compound  space group  functional  O 2p electron count per atom (filled states)  occupied O 2p band centre relative to the VBM [eV]
GdTi₂O₅  Pbam, no. 55  r2SCAN+U  4.9  -5.26